Simulation summary

F adatom layer on the (321) face of molybdenum, 1.11 nm² surface supercell | optB88-vdW//rev-vdW-DF2 | ΔEf per adsorbate at 0.9 nm^-2 vs. F2(g), mean: -4.68 eV | ΔEf per adsorbate at 3.6 nm^-2 vs. F2(g), mean: -4.68 eV | ΔEf per adsorbate at 5.4 nm^-2 vs. F2(g), mean: -4.63 eV | ΔEf per adsorbate at 7.2 nm^-2 vs. F2(g), mean: -4.47 eV | ΔEf per adsorbate at 10.8 nm^-2 vs. F2(g), mean: -4.29 eV | ΔEf per adsorbate at 16.2 nm^-2 vs. F2(g), mean: -3.97 eV
hydrogen adatom layer on the aluminum-terminated NiAl(100) surface, 1.0 nm² surface supercell | optB88-vdW//rev-vdW-DF2 (remark: not checked against measurements) | ΔEf per adsorbate at 1.0 nm^-2 vs. H2(g), mean: -0.56 eV | ΔEf per adsorbate at 4.0 nm^-2 vs. H2(g), mean: -0.50 eV | ΔEf per adsorbate at 6.0 nm^-2 vs. H2(g), mean: -0.46 eV | ΔEf per adsorbate at 8.0 nm^-2 vs. H2(g), mean: -0.41 eV | ΔEf per adsorbate at 10.0 nm^-2 vs. H2(g), mean: -0.37 eV | ΔEf per adsorbate at 12.1 nm^-2 vs. H2(g), mean: -0.31 eV
an adlayer of atomic H on Si-terminated Mo3Si(110), 1.35 nm² cell | rev-vdW-DF2 (remark: not checked against measurements; at best metastable in rev-vdW-DF2) | ΔEf per adsorbate at 20.7 nm^-2 vs. H2(g), mean: -0.11 eV
adlayer of CHC on Si-terminated IrSi(011) (axes b < a < c), 1.57 nm² surface supercell | r2SCAN+rVV10//rev-vdW-DF2 (remark: not checked against measurements; the surface itself rearranges; lies above a mixture of thinner and denser layers in rev-vdW-DF2) | mean reaction energy per adsorbate for forming the adlayer from CH4(g) and H2(g), at 6.4 nm⁻²: 3.90 eV | mean reaction energy per adsorbate for forming the adlayer from CH4(g) and H2(g), at 11.4 nm⁻²: 4.31 eV
atomic F adlayer on the Si-terminated ZrSi2(021) surface (c < a < b), 0.92 nm² surface supercell | rev-vdW-DF2 (remark: not checked against measurements; the surface itself rearranges) | ΔEf per adsorbate at 6.6 nm^-2 vs. F2(g), mean: -4.12 eV | ΔEf per adsorbate at 10.9 nm^-2 vs. F2(g), mean: -4.06 eV | ΔEf per adsorbate at 13.1 nm^-2 vs. F2(g), mean: -4.03 eV
oxygen adatom layer on the silicon-terminated NbSi2(10-12) surface, 1.53 nm² surface supercell | r2SCAN+rVV10//rev-vdW-DF2 (remark: not checked against measurements; the surface itself rearranges; may be far too high, as forms that rebuild the surface were set aside) | ΔEf per adsorbate at 18.2 nm^-2 vs. O2(g), mean: -3.83 eV | ΔEf per adsorbate at 20.9 nm^-2 vs. O2(g), mean: -3.75 eV
hydrogen adatom layer on the silicon-terminated TaSi2(10-12) surface, 1.53 nm² surface supercell | RPBE//rev-vdW-DF2 (remark: not checked against measurements; the surface itself rearranges; at best metastable in rev-vdW-DF2) | ΔEf per adsorbate at 23.6 nm^-2 vs. H2(g), mean: 0.07 eV
atomic carbon overlayer on the Mo/Si-terminated tetragonal MoSi2(110) surface, 1.25 nm² surface supercell | RPBE//rev-vdW-DF2 (remark: not checked against measurements; the surface itself rearranges; may be far too high, as forms that rebuild the surface were set aside) | mean reaction energy per adsorbate for forming the adlayer from CH4(g) and H2(g), at 8.8 nm⁻²: 2.66 eV